First-principles data

Compound; System; Theory; Remark; Quadrupole coupling C_Q of ⁷¹Ga [MHz]; Field-gradient asymmetry η
amorphous InGaZnO4; "Ga atom (neighbours O at 1.79, 1.83 and 1.88 Å; H at 1.64 Å; nearest metal Ga at 2.94 Å; 1.64 Å from the defect) at an O vacancy holding one H (charge -1; as H on metal; the missing O was bonded to 1 In, 2 Ga and 1 Zn; nearest metals Zn at 1.8 Å, Ga at 2.2 Å, Ga at 2.4 Å, In at 2.5 Å and Ga at 2.9 Å)"; r2SCAN; "such values missed their lab check; a learned potential made the glass; it may ionize in a larger cell; metals trap two of the electrons, and in HSE06 such forms are almost never as stable as charge +1; includes a lasting rearrangement of the glass"; 19.4; 0.52